{"formula": "CH2C(O)CHC(CH2)O on O-precovered Rh(111) (6.0 O/nm²)", "case": "surface cell area 1.01 nm²", "xc": "rev-vdW-DF2", "nearest surface Rh distance from adsorbate C [Å]": 2.13, "nearest surface Rh distance from adsorbate O [Å]": 2.06, "maximum C-C bond length within the adsorbate [Å]": 1.47, "maximum C-O bond length within the adsorbate [Å]": 1.32}